DFT results

According to DFT (r2SCAN), Na4Sn3S8 [C2/c] has a calculated least direct gap with spin-orbit coupling of 2.23 eV.
According to DFT (r2SCAN), Ca2MgAu6 [P-3m1] has a states at Fermi level with spin-orbit coupling of 0.28 per eV per atom.
According to r2SCAN+rVV10 shifted to the HSE06 gap, K5I4Cl [Immm] has a refractive index at 589 nm (along a) of 1.73, a refractive index at 589 nm (along b) of 1.73 and a refractive index at 589 nm (along c) of 1.74.
At the DFT (r2SCAN) level, LaMgSn [P63/mmc] shows a width of hyperbolic range of 0.00 eV and a mean interband ε2 from 800 to 2500 nm of 20.
According to r2SCAN+rVV10, Rb2Pu2SnSe6 [C2/m, No. 12] has a calculated band gap of 0.00 eV.
At the r2SCAN+rVV10 shifted to the HSE06 gap level, Rb2Hg2UBr6 [C2/m, No. 12] shows a refractive index at 589 nm (at 10° from a) of 1.90, a refractive index at 589 nm (at 39° from c) of 1.93 and a refractive index at 589 nm (along b) of 1.99.
At the DFT (r2SCAN) level, YMgPdCu [F-43m] shows a plasma frequency of 6.23 eV, a rms Fermi velocity of 6.77 ×10⁵ m/s and a resistivity times mean free path of 9.15 ×10⁻¹⁶ Ω m².
At the DFT (r2SCAN) level, Mo3RuBe8 [P3m1, No. 156] shows an interband ε2 (3 eV) of 20 and an interband ε2 (5 eV) of 8.5.